{"formula": "gaseous C3F3⁺", "case": "singlet, cation of: trifluoropropargyl radical", "xc": "ωB97X-D3(BJ)", "minimum bond length d_min(C–F) [Å]": 1.228, "length of the longest C–F bond [Å]": 1.258, "shortest C–C bond distance [Å]": 1.206, "longest C–C bond distance [Å]": 1.368}
{"formula": "gaseous CF3CH2CHF2⁺", "case": "doublet, cation of: 1,1,1,3,3-pentafluoropropane", "xc": "ωB97X-D3(BJ)", "remark": "the ion is at best metastable", "minimum bond length d_min(C–F) [Å]": 1.278, "length of the longest C–F bond [Å]": 1.333, "minimum bond length d_min(C–H) [Å]": 1.090, "length of the longest C–H bond [Å]": 1.104, "shortest C–C bond distance [Å]": 1.528, "longest C–C bond distance [Å]": 1.896}
{"formula": "gaseous C6F14", "case": "name: perfluorohexane", "xc": "ωB97X-D3(BJ)", "minimum bond length d_min(C–F) [Å]": 1.336, "length of the longest C–F bond [Å]": 1.349, "C–C bond length [Å]": 1.564}
{"formula": "gaseous CHF=CF⁻", "case": "singlet, anion of: 1,2-difluorovinyl radical", "xc": "ωB97X-D3(BJ)", "minimum bond length d_min(C–F) [Å]": 1.409, "length of the longest C–F bond [Å]": 1.428, "C–C separation [Å]": 1.339, "C–H bond length [Å]": 1.084}
{"formula": "gaseous CH2FCF2⁺", "case": "singlet, cation of: 1,1,2-trifluoroethyl radical", "xc": "ωB97X-D3(BJ)", "minimum bond length d_min(C–F) [Å]": 1.241, "length of the longest C–F bond [Å]": 1.341, "C–C separation [Å]": 1.487, "C–H bond length [Å]": 1.104}
{"formula": "gaseous CF3CF=CHF⁺", "case": "doublet, cation of: (Z)-1,2,3,3,3-pentafluoropropene", "xc": "ωB97X-D3(BJ)", "minimum bond length d_min(C–F) [Å]": 1.269, "length of the longest C–F bond [Å]": 1.318, "C–H bond length [Å]": 1.089, "shortest C–C bond distance [Å]": 1.416, "longest C–C bond distance [Å]": 1.547}
{"formula": "gaseous CF3CHO", "case": "name: trifluoroacetaldehyde", "xc": "ωB97X-D3(BJ)", "minimum bond length d_min(C–F) [Å]": 1.325, "length of the longest C–F bond [Å]": 1.344, "C–C separation [Å]": 1.544, "C–H bond length [Å]": 1.105, "C–O bond length [Å]": 1.192}
{"formula": "gaseous CH2FCF3", "case": "name: 1,1,1,2-tetrafluoroethane", "xc": "ωB97X-D3(BJ)", "minimum bond length d_min(C–F) [Å]": 1.339, "length of the longest C–F bond [Å]": 1.373, "C–H bond length [Å]": 1.092, "C–C separation [Å]": 1.520}
{"formula": "gaseous 2-C4F8", "case": "name: (E)-octafluoro-2-butene", "xc": "ωB97X-D3(BJ)", "minimum bond length d_min(C–F) [Å]": 1.330, "length of the longest C–F bond [Å]": 1.340, "shortest C–C bond distance [Å]": 1.327, "longest C–C bond distance [Å]": 1.517}
{"formula": "gaseous C2F3Cl⁻", "case": "doublet, anion of: chlorotrifluoroethylene", "xc": "ωB97X-D3(BJ)", "minimum bond length d_min(C–F) [Å]": 1.339, "length of the longest C–F bond [Å]": 1.358, "C–C separation [Å]": 1.317, "C–Cl bond length [Å]": 2.419}
{"formula": "gaseous CF3OCF=CF2⁻", "case": "doublet, anion of: perfluoro(methyl vinyl ether)", "xc": "ωB97X-D3(BJ)", "minimum bond length d_min(C–F) [Å]": 1.355, "length of the longest C–F bond [Å]": 1.398, "C–C bond length [Å]": 1.464, "minimum bond length d_min(C–O) [Å]": 1.322, "length of the longest C–O bond [Å]": 1.454}
{"formula": "gaseous 1,3,5-C6H3F3⁻", "case": "doublet, anion of: 1,3,5-trifluorobenzene", "xc": "ωB97X-D3(BJ)", "remark": "the ion is at best metastable", "minimum bond length d_min(C–F) [Å]": 1.377, "length of the longest C–F bond [Å]": 1.439, "shortest C–C bond distance [Å]": 1.363, "longest C–C bond distance [Å]": 1.439, "minimum bond length d_min(C–H) [Å]": 1.080, "length of the longest C–H bond [Å]": 1.085}
{"formula": "gaseous n-C3F7I⁺", "case": "doublet, cation of: heptafluoro-1-iodopropane", "xc": "ωB97X-D3(BJ)", "minimum bond length d_min(C–F) [Å]": 1.299, "length of the longest C–F bond [Å]": 1.348, "shortest C–C bond distance [Å]": 1.556, "longest C–C bond distance [Å]": 1.567, "C–I bond length [Å]": 2.311}
{"formula": "gaseous c-C4F6⁻", "case": "doublet, anion of: hexafluorocyclobutene", "xc": "ωB97X-D3(BJ)", "minimum bond length d_min(C–F) [Å]": 1.379, "length of the longest C–F bond [Å]": 1.387, "shortest C–C bond distance [Å]": 1.418, "longest C–C bond distance [Å]": 1.551}
{"formula": "gaseous c-C3F6O", "case": "name: hexafluoropropylene oxide", "xc": "ωB97X-D3(BJ)", "minimum bond length d_min(C–F) [Å]": 1.325, "length of the longest C–F bond [Å]": 1.336, "shortest C–C bond distance [Å]": 1.454, "longest C–C bond distance [Å]": 1.530, "minimum bond length d_min(C–O) [Å]": 1.376, "length of the longest C–O bond [Å]": 1.414}
{"formula": "gaseous C2HF3⁻", "case": "doublet, anion of: trifluoroethylene", "xc": "ωB97X-D3(BJ)", "remark": "the ion is at best metastable", "minimum bond length d_min(C–F) [Å]": 1.395, "length of the longest C–F bond [Å]": 1.416, "C–H bond length [Å]": 1.091, "C–C separation [Å]": 1.430}